Calculated properties

DFT-r2SCAN gives Ga2AgCuSe2Te2 (P1) an enthalpy of formation of -0.43 eV atom⁻¹. r²SCAN+D3(BJ) predicts that InAl2S3 (C2/m) has an enthalpy of formation of -0.92 eV atom⁻¹. DFT-PBEsol predicts that Ge5SSe3Te (R3m) (remark: doubtful: it relaxed to a cell whose proportions differ from the given one's by over 8%) has an enthalpy of formation of -0.21 eV atom⁻¹. DFT-HSE06 predicts that Ba2SrCaS4 (P2/m) has an enthalpy of formation of -2.29 eV atom⁻¹. DFT-r2SCAN predicts that MnCd2Te3 (P63mc) (remark: not the ground state) has an enthalpy of formation of -0.56 eV atom⁻¹. DFT-r2SCAN gives In2Y2BN5 (R-3m) (remark: doubtful: two programs disagree under PBEsol) an enthalpy of formation of -0.31 eV atom⁻¹. DFT-PBEsol predicts that Cu2HfSc (I4/mmm) has an enthalpy of formation of -0.16 eV atom⁻¹. DFT-HSE06 gives V2Ta3TiN6 (R32) an enthalpy of formation of -1.26 eV atom⁻¹. SevenNet-0 (machine-learned potential) predicts that Ti3Zr3SiAs2 (P-62m) has an enthalpy of formation of -0.92 eV atom⁻¹. r²SCAN+rVV10 gives HgAu2GeS2Se2 (C2) an enthalpy of formation of -0.19 eV atom⁻¹. WC predicts that VInCaF6 (P312) (remark: doubtful: it includes the strain energy of another functional's geometry) has an enthalpy of formation of -2.85 eV atom⁻¹. r²SCAN+SOC predicts that InPd2Ga (Cmcm) has an enthalpy of formation of -0.54 eV atom⁻¹. DFT-PBEsol predicts that GaLi2BSe4 (I-4) has an enthalpy of formation of -0.72 eV atom⁻¹. MACE-MPA-0 (machine-learned potential) gives MoV2Nb2Ta (Cmmm) an enthalpy of formation of 0.02 eV atom⁻¹. DFT-r2SCAN predicts that SnZnInLa (Pmmm) has an enthalpy of formation of -0.47 eV atom⁻¹. DFT-PBEsol gives SrCaZn (P4/nmm) an enthalpy of formation of -0.08 eV atom⁻¹.